Computed values

Formula  Space group  Method  Result
SrAg  Pnma, #62  r²SCAN  unscreened plasma energy of free electrons 3.47 eV; least unscreened plasma energy over polarisations 2.88 eV; lowest plasmon 4.30 eV; width of clear window above plasmon 0.00 eV; plasmonic quality −ε1/ε2 at 633 nm 0.95; sunlight absorbed by an opaque piece 33 %
La₃Ir₂Ga₄  C2/m, #12  r²SCAN  unscreened plasma energy of free electrons 2.65 eV; least unscreened plasma energy over polarisations 2.25 eV; lowest plasmon 13.16 eV; plasmonic quality −ε1/ε2 at 633 nm 0.03; sunlight absorbed by an opaque piece 45 %; daylight through a 10 nm film 27 %
TiPt₂Zn₃  C2/m, #12  r²SCAN  unscreened plasma energy of free electrons 3.07 eV; least unscreened plasma energy over polarisations 1.80 eV; lowest plasmon 13.13 eV; sunlight absorbed by an opaque piece 43 %; daylight through a 10 nm film 17 %; width of hyperbolic range 0.00 eV
SrYAu₂  P4/mmm, #123  r²SCAN  unscreened plasma energy of free electrons 5.20 eV; least unscreened plasma energy over polarisations 4.77 eV; lowest plasmon 11.43 eV; plasmonic quality −ε1/ε2 at 633 nm 0.73; sunlight absorbed by an opaque piece 39 %; daylight through a 10 nm film 57 %
Ba2YRhO6  Fm-3m  r²SCAN  unscreened plasma energy of free electrons 1.57 eV; lowest plasmon 0.82 eV; width of clear window above plasmon 0.44 eV; sunlight absorbed by an opaque piece 79 %; daylight through a 10 nm film 78 %; mean interband ε2 from 800 to 2500 nm 0.82
CaNi₄Si₂  I4/mcm, #140  r²SCAN  unscreened plasma energy of free electrons 3.72 eV; least unscreened plasma energy over polarisations 3.16 eV; lowest plasmon 7.03 eV; plasmonic quality −ε1/ε2 at 633 nm 0.55; sunlight absorbed by an opaque piece 43 %; daylight through a 10 nm film 44 %
Mg6Pt  Cmcm  r²SCAN  unscreened plasma energy of free electrons 5.44 eV; least unscreened plasma energy over polarisations 4.59 eV; lowest plasmon 11.35 eV; plasmonic quality −ε1/ε2 at 633 nm 1.5; sunlight absorbed by an opaque piece 20 %; daylight through a 10 nm film 26 %
YRh₄ZnIn₂  P4/mmm, #123  r²SCAN  unscreened plasma energy of free electrons 3.52 eV; least unscreened plasma energy over polarisations 3.40 eV; lowest plasmon 12.68 eV; sunlight absorbed by an opaque piece 47 %; daylight through a 10 nm film 25 %; width of hyperbolic range 0.00 eV
MgNiCuGa  F4̄3m, #216  r²SCAN  unscreened plasma energy of free electrons 7.49 eV; lowest plasmon 15.16 eV; plasmonic quality −ε1/ε2 at 633 nm 0.19; sunlight absorbed by an opaque piece 33 %; daylight through a 10 nm film 42 %; mean interband ε2 from 800 to 2500 nm 7.0
La₅PS₄  I4/mmm, #139  r2SCAN+rVV10  unscreened plasma energy of free electrons 4.90 eV; least unscreened plasma energy over polarisations 4.49 eV; lowest plasmon 11.54 eV; plasmonic quality −ε1/ε2 at 633 nm 0.12; sunlight absorbed by an opaque piece 46 %; daylight through a 10 nm film 76 %
C18H16BrS8  P-1  r2SCAN+rVV10  unscreened plasma energy of free electrons 0.79 eV; least unscreened plasma energy over polarisations 0.05 eV; lowest plasmon 0.57 eV; width of clear window above plasmon 1.99 eV; sunlight absorbed by an opaque piece 86 %; daylight through a 10 nm film 81 %
Gd3N2S  P-3m1  r²SCAN  unscreened plasma energy of free electrons 3.70 eV; least unscreened plasma energy over polarisations 1.75 eV; lowest plasmon 1.68 eV; interband onset 0.56 eV; width of clear window above plasmon 0.00 eV; sunlight absorbed by an opaque piece 62 %
Pt7Ag3  Amm2  r²SCAN  unscreened plasma energy of free electrons 3.96 eV; least unscreened plasma energy over polarisations 2.96 eV; plasmonic quality −ε1/ε2 at 633 nm 0.75; sunlight absorbed by an opaque piece 26 %; daylight through a 10 nm film 20 %; width of hyperbolic range 0.00 eV
BaAgAu₃  Cmcm, #63  r²SCAN  unscreened plasma energy of free electrons 3.32 eV; least unscreened plasma energy over polarisations 1.88 eV; plasmonic quality −ε1/ε2 at 633 nm 0.28; sunlight absorbed by an opaque piece 43 %; daylight through a 10 nm film 33 %; width of hyperbolic range 0.16 eV
BaAu₂In₂  C2/m, #12  r²SCAN  unscreened plasma energy of free electrons 4.80 eV; least unscreened plasma energy over polarisations 4.46 eV; lowest plasmon 9.71 eV; plasmonic quality −ε1/ε2 at 633 nm 0.77; sunlight absorbed by an opaque piece 35 %; daylight through a 10 nm film 34 %
Sc₄IrGa₁₂  Im3̄m, #229  r²SCAN  unscreened plasma energy of free electrons 3.89 eV; lowest plasmon 14.85 eV; plasmonic quality −ε1/ε2 at 633 nm 0.19; sunlight absorbed by an opaque piece 37 %; daylight through a 10 nm film 22 %; mean interband ε2 from 800 to 2500 nm 57
Sr₂IrPt₃Sn₄  P4̄m2, #115  r²SCAN  unscreened plasma energy of free electrons 4.10 eV; least unscreened plasma energy over polarisations 1.95 eV; lowest plasmon 12.56 eV; plasmonic quality −ε1/ε2 at 633 nm 0.63; sunlight absorbed by an opaque piece 38 %; daylight through a 10 nm film 36 %
CaSc₂Pd₉  P4/mmm, #123  r²SCAN  unscreened plasma energy of free electrons 4.25 eV; lowest plasmon 9.02 eV; sunlight absorbed by an opaque piece 46 %; daylight through a 10 nm film 14 %; width of hyperbolic range 0.00 eV; mean interband ε2 from 800 to 2500 nm 15
Mn2GaGe  I4mm  r²SCAN  unscreened plasma energy of free electrons 3.54 eV; least unscreened plasma energy over polarisations 1.23 eV; lowest plasmon 15.44 eV; sunlight absorbed by an opaque piece 44 %; daylight through a 10 nm film 19 %; width of hyperbolic range 0.12 eV
MgRhPdGe  F-43m  r²SCAN  unscreened plasma energy of free electrons 5.76 eV; lowest plasmon 17.60 eV; plasmonic quality −ε1/ε2 at 633 nm 0.05; sunlight absorbed by an opaque piece 42 %; daylight through a 10 nm film 44 %; mean interband ε2 from 800 to 2500 nm 19
LaScIr2Ga2  P-3m1  r²SCAN  unscreened plasma energy of free electrons 4.52 eV; least unscreened plasma energy over polarisations 3.72 eV; lowest plasmon 13.37 eV; plasmonic quality −ε1/ε2 at 633 nm 0.08; sunlight absorbed by an opaque piece 40 %; daylight through a 10 nm film 23 %
Y₃Ni₂Al₆  Im3̄m, #229  r²SCAN  unscreened plasma energy of free electrons 2.19 eV; lowest plasmon 15.01 eV; plasmonic quality −ε1/ε2 at 633 nm 0.09; sunlight absorbed by an opaque piece 42 %; daylight through a 10 nm film 21 %; mean interband ε2 from 800 to 2500 nm 42
PdSnGe  F-43m  r²SCAN  unscreened plasma energy of free electrons 6.55 eV; lowest plasmon 13.93 eV; plasmonic quality −ε1/ε2 at 633 nm 0.24; sunlight absorbed by an opaque piece 33 %; daylight through a 10 nm film 18 %; mean interband ε2 from 800 to 2500 nm 32
Mg₂ZrIn  P4/mmm, #123  r²SCAN  unscreened plasma energy of free electrons 4.03 eV; lowest plasmon 13.16 eV; sunlight absorbed by an opaque piece 47 %; daylight through a 10 nm film 29 %; width of hyperbolic range 0.00 eV; mean interband ε2 from 800 to 2500 nm 23